Simulation summary

| Crystal | Space group | Functional | Enthalpy of formation [eV per atom] |
|---|---|---|---|
| TiTaMnCo | P4mm | DFT-r2SCAN | -0.23 |
| Pd5PtBi2 | Pbam | DFT-r2SCAN | -0.17 |
| sodium strontium europium fluoride Na2SrEuF8 | I-4m2 | DFT-r2SCAN | -3.38 |
| LiTaSiO5 | P21/c | DFT-r2SCAN | -2.99 |
| SrAg2SiSeS3 | P1 | DFT-r2SCAN | -0.98 |
| Sr-Pt-Zn compound Sr2Pt3Zn5 | Ibam | DFT-r2SCAN | -0.64 |
| Zr-Pd-Bi compound ZrPd2Bi | P4/mmm | DFT-r2SCAN | -0.57 |
| K2TeOF4 | Cmcm | DFT-r2SCAN | -2.44 |
| cesium strontium dysprosium chloride CsSrDyCl6 | P312 | r²SCAN+rVV10 | -2.69 |
| Ti3Fe | Cmcm | DFT-r2SCAN | -0.02 |
| hafnium titanium antimonide HfTi3Sb2 | Pmc21 | DFT-r2SCAN | -0.55 |
| Hf2ZrNi2AuZn3 | Amm2 | DFT-r2SCAN | -0.46 |